{"formula": "Ti₂Rh₃Cu", "sg": "P4/mmm, No. 123", "xc": "r²SCAN", "mass density [g/cm^3]": 9.25, "energy relative to competing phases [meV/atom]": 24, "crystal binding energy relative to isolated atoms [eV atom⁻¹]": 5.63, "D(E_F) [per eV per atom]": 0.40}
{"formula": "BiNb3O9", "sg": "P21/m", "xc": "r²SCAN", "mass density [g/cm^3]": 6.27, "energy relative to competing phases [meV/atom]": 13, "crystal binding energy relative to isolated atoms [eV atom⁻¹]": 6.23}
{"formula": "Ga₂Se₃", "sg": "P2₁/m, No. 11", "xc": "r2SCAN+D4", "mass density [g/cm^3]": 4.64, "energy relative to competing phases [meV/atom]": 44}
{"formula": "YCuIn₂", "sg": "I4/mmm, No. 139", "xc": "r2SCAN+rVV10", "mass density [g/cm^3]": 7.54, "energy relative to competing phases [meV/atom]": 22, "crystal binding energy relative to isolated atoms [eV atom⁻¹]": 3.90, "D(E_F) [per eV per atom]": 0.27}
{"formula": "MnGa", "sg": "P2₁, No. 4", "xc": "r²SCAN", "mass density [g/cm^3]": 6.95, "energy relative to competing phases [meV/atom]": 103, "crystal binding energy relative to isolated atoms [eV atom⁻¹]": 3.17, "D(E_F) [per eV per atom]": 0.54}
{"formula": "Rh2Bi3", "sg": "P63/mmc", "xc": "r²SCAN", "mass density [g/cm^3]": 11.82, "energy relative to competing phases [meV/atom]": 99, "crystal binding energy relative to isolated atoms [eV atom⁻¹]": 3.66, "D(E_F) [per eV per atom]": 0.55}
{"formula": "Ba6Ca2Ru3TaO18", "sg": "P3m1", "xc": "r²SCAN", "mass density [g/cm^3]": 6.21, "energy relative to competing phases [meV/atom]": 10, "crystal binding energy relative to isolated atoms [eV atom⁻¹]": 5.75}
{"formula": "ScAsS", "sg": "Pnma, No. 62", "xc": "r2SCAN+rVV10", "mass density [g/cm^3]": 4.67, "energy relative to competing phases [meV/atom]": 27, "crystal binding energy relative to isolated atoms [eV atom⁻¹]": 5.01, "D(E_F) [per eV per atom]": 0.01}